Simulation summary

amorphous SiO2 surface at a coverage of 4.1 Si-CH3 groups per nm², C atom (in a molecule with no bond to the surface; bonded to H, C and N; 1.4 Å below the adsorbate-free surface's top heavy atom) of intact adsorbed imidazole, coverage = 0.69/nm2 / HSE06 ΔSCF on r²SCAN+rVV10 geometries (remark: not checked against measurements; one small patch, and a learned potential made the glass) / core-level C 1s binding-energy shift (relative to C bonded to H, C and N in gaseous imidazole, 1.37 and 1.37 Å from its heavy neighbours) -1.42 eV
H_fcc/Ru(0001) at θ_H = 1, C atom (in C2H5O; bonded to 3 H and C) of reacted MeCHO (turned into C2H5O (with H from the slab, on Ru)), coverage = 0.99/nm2 / RPBE ΔSCF on r²SCAN+rVV10 geometries (remark: not checked against measurements; other products may be lower; the hole is probably overscreened in this small cell) / core-level C 1s binding-energy shift (relative to C bonded to 3 H and C in gaseous MeCHO, after adding the adsorbate-free surface's work function) -1.62 eV
amorphous HfO2 with 6.7 OH per nm², C atom (bonded to H, C and N; one of 2 alike) of intact adsorbed 1,3-dimethylimidazol-2-ylidene, coverage 0.84 per nm² / r²SCAN ΔSCF on r²SCAN+rVV10 geometries (remark: not checked against measurements; one small patch, and a learned potential made the glass) / core-level C 1s binding-energy shift (relative to C bonded to H, C and N in gaseous IMe) -0.14 eV / initial-state part of the C 1s shift (relative to C bonded to H, C and N in gaseous IMe) 0.86 eV / final-state (screening) part of the C 1s shift (relative to C bonded to H, C and N in gaseous IMe) -1.00 eV